- amorphous SiO2 with 4.1 F per nm², etch step (*O)SiF3 + CF3(g) → *OCF3 + SiF3(g) (CF3• breaking the last Si-O back bond, from the O side; once the site has reacted with 2 HF), at a site where one Si atom starts bonded to F at 1.56, F at 1.57, F at 1.57, O at 1.60 Å, 1.45 nm² cell: r²SCAN+rVV10 (remark: one patch of a glass that a learned potential made; one site of one small amorphous model; the surface is metastable, as it has a lower form) r(O–C) for the newly formed bond, product 1.34 Å